Formula  Space group  Method  Remark  Computed onset energy in excess of the band gap E_g [eV]  Direct optical absorption onset E_onset at 10 μm⁻¹ [eV]  Absorption coefficient at 589 nm from direct transitions [per μm]  Ideal solar cell efficiency for a 0.5 μm thick absorber with direct absorption only [%]
ScCs3Sb2  Ibam, orthorhombic  r2SCAN+rVV10 shifted to the HSE06 gap  -  0.31  2.17  7.3  22.7
ScKSe4  P4/nbm, tetragonal  r2SCAN+rVV10 shifted to the HSE06 gap  -  1.40  2.40  0.0095  4.8
Na3Cr3SiS8  R-3m  r2SCAN shifted to the HSE06 gap  -  0.48  2.88  0.00  11.3
PaNdSe4  C2/m, monoclinic  r2SCAN+rVV10 shifted to the HSE06 gap  4f levels left out  0.36  2.65  0.45  15.8